First-principles data

* SiGe5N8 (Pm, no. 6), neutral nitrogen vacancy (V(N)) (site 2 of 8), vs. pure elements, 28 atoms/cell: SevenNet-l3i5+D3(BJ) (machine-learned potential) ΔE_f 1.91 eV
* SnGeSi4 (Imm2), neutral Sn-on-Ge antisite, 30-atom cell, from the pure elements: LDA (remark: doubtful: it includes the strain energy of another functional's geometry) ΔE_f 0.14 eV
* GaAl3O6 (R3), neutral Al vacancy (site 3 of 3), 40-atom cell, from the pure elements: PBE (remark: doubtful: it includes the strain energy of another functional's geometry) ΔE_f 11.71 eV
* Hf3Zr2N5 (R-3m, no. 166), neutral hafnium vacancy (V(Hf)) (site 1 of 2), vs. pure elements, 40 atoms/cell: r2SCAN (remark: doubtful) ΔE_f 2.54 eV